crystal & space group & case & functional & remark & result \\
\hline
quartz (silicon dioxide) & P3$_2$21, trigonal & pair made of H at an interstitial site and a B-on-Si substitution, charge +1, spin 1/2, about C1 symmetry, nucleus: O with 1 B at 1.41 Å and 1 Si at 1.65 Å, 2.24 Å from the atom with the most spin & r2SCAN on HSE06 geometries & HSE06, which gave the structure, may spread the hole too far & electric quadrupole interaction constant eQV_zz/h of O-17 6.78 MHz; integrated spin magnetization in the atom's Voronoi volume 0.295 electrons \\
monoclinic HfO2 & P21/c & Si on Hf's site next to interstitial N, charge 0, spin 1/2, about C1 symmetry, nucleus: O with 1 Si at 1.68 Å and 2 Hf at 2.14 to 2.20 Å, 2.68 Å from the atom with the most spin & r2SCAN on HSE06 geometries & this charge is never the stable one & electric quadrupole interaction constant eQV_zz/h of O-17 -3.52 MHz; integrated spin magnetization in the atom's Voronoi volume 0.014 electrons \\
indium gallium zinc oxide & P2/m, monoclinic & pair made of interstitial O and H at an interstitial site, Ga and Zn ordered in rows, charge 0, spin 1/2, about C1 symmetry, nucleus: O with 1 Ga at 1.82 Å and 2 Zn at 2.05 to 2.20 Å, with the most spin & r2SCAN on HSE06 geometries & this charge is never the stable one & electric quadrupole interaction constant eQV_zz/h of O-17 -8.58 MHz; integrated spin magnetization in the atom's Voronoi volume 0.591 electrons \\
sapphire (aluminium oxide) & - & Fe at an interstitial site, charge +3, spin 1/2, about Ci symmetry, nucleus: O with 1 Fe at 1.89 Å and 4 Al at 1.90 to 2.14 Å, 1.89 Å from the atom with the most spin, mean of 2 alike & r2SCAN on HSE06 geometries & the sign means little, as η is near 1 & electric quadrupole interaction constant eQV_zz/h of O-17 -3.10 MHz \\
monoclinic ZrO2 & P21/c & F on O's site next to a vacancy of O, charge 0, spin 1/2, on the O site with 4 Zr at a mean 2.21 Å and the O site with 3 Zr at a mean 2.09 Å, about C1 symmetry, nucleus: O with 4 Zr at 2.13 to 2.31 Å, 3.95 Å from the atom with the most spin & r2SCAN on HSE06 geometries & - & electric quadrupole interaction constant eQV_zz/h of O-17 -1.26 MHz; integrated spin magnetization in the atom's Voronoi volume 0.039 electrons \\
cubic yttrium(III) oxide & - & O vacancy, charge -1, spin 1/2, about C1 symmetry, nucleus: O with 4 Y at 2.21 to 2.29 Å, 4.54 Å from the atom with the most spin & r2SCAN on HSE06 geometries & the sign means little, as η is near 1 & electric quadrupole interaction constant eQV_zz/h of O-17 1.14 MHz \\
wurtzite ZnO & P63mc & vacancy of Zn next to interstitial H, charge 0, spin 1/2, about C1 symmetry, nucleus: O with 3 Zn at 2.00 to 2.01 Å, with the most spin & r2SCAN on HSE06 geometries & - & electric quadrupole interaction constant eQV_zz/h of O-17 -5.43 MHz; integrated spin magnetization in the atom's Voronoi volume 0.488 electrons \\
c-indium sesquioxide & - & pair made of an In vacancy and a Mg-on-In substitution, charge 0, spin 1, on the In site with 6 O at a mean 2.18 Å and the In site with 6 O at a mean 2.19 Å, about C1 symmetry, nucleus: O with 1 O at 1.21 Å, with the most spin & r2SCAN on HSE06 geometries & - & electric quadrupole interaction constant eQV_zz/h of O-17 -9.50 MHz; integrated spin magnetization in the atom's Voronoi volume 0.915 electrons \\